According to revTPSS, Ru2Ni3Al5 [Cmmm] (remark: doubtful: it includes the strain energy of another functional's geometry) has an enthalpy of formation of -0.67 eV per atom.
At the r²SCAN level, Ti2WHfO8 [P-4m2] shows a lattice parameter a of 3.905 angstrom and a unit-cell parameter c of 9.345 angstrom.
At the HSE level, the BiCu3Ba2O6(101) surface [P4/mmm] (slab thickness = 3.7 Å) (remark: doubtful: it includes the strain energy of another functional's geometry) shows a surface energy of 0.78 J/m².
At the HSE level, the HgAs2(10-11) surface [P-3m1] (slab thickness = 8.4 Å) shows an electron work function of 4.60 eV.
According to PET-OMAD-S (machine-learned potential), Al6Ta5 [Cmmm] has an enthalpy of formation of -0.19 eV per atom.
At the GGA-PBEsol level, the Co6BSn2(111) surface [Fm-3m] (slab thickness = 12.9 Å) shows a magnetization M of 0.42 μ_B/atom.
According to r2SCAN+SOC, Zn2MgBa [R-3m] has a DOS near E_F (about ±0.4 eV) of 0.675 states/eV per atom.
At the SCAN level, VNbCa3O8 [Cm] (remark: doubtful: it includes the strain energy of another functional's geometry) shows a Ca3V2O8–Ca3Nb2O8 mixing energy (C2/m endmembers as reference) of 15.13 meV atom⁻¹.
At the r2SCAN+rVV10 level, the Al2MoTi3(11-20) surface [P-3m1] (slab thickness = 8.9 Å) shows an electron work function of 4.68 eV.
At the r²SCAN level, Ba substituting for Sr in SrSnO3 [Imma] (25% Ba) shows a reflectance R at λ = 589 nm of 11.98 %, a refractive index n (λ = 589 nm) of 2.058, an optical extinction coefficient at a wavelength of 589 nm of 0.000, a refractive index n (λ = 193 nm) of 2.380 and an optical extinction coefficient at a wavelength of 193 nm of 0.338.
At the r2SCAN+rVV10+SOC level, a sheet of PbAt2 [R-3m] (3 layers) shows an E_vac − E_CBM of 4.29 eV.
According to PET-OMAD-S (machine-learned potential), Cd3PbSSe3 [Pmm2] has an enthalpy of formation of -0.48 eV per atom.